First-principles data

crystal, case, theory, remark, log10 of the ratio of the uptake rate on Ru(0001) to that on SiOCH at 150 °C
"bare Ru(0001) versus methylated amorphous SiO2 (a model of SiOCH), with 2.8 Si-CH3 and 1.4 OH per nm²", "initial uptake of tricarbonyl(trimethylenemethane)ruthenium after the inhibitor trimethoxy(propyl)silane (100 Pa; a layer with a one-molecule gap in each cell wherever it stays), precursor at 10 Pa", transition-state theory on optB88-vdW//r2SCAN+rVV10 (no better than guessing on published processes), "r2SCAN+rVV10 missed its lab check on sticking probabilities; first steps on ideal surfaces, not a film's selectivity; one patch of a glass that a learned potential made; the slab may have a lower form; this approach missed its lab check on selectivity; uptake on Ru(0001) may be too high; uptake on SiOCH may be too low", 8.2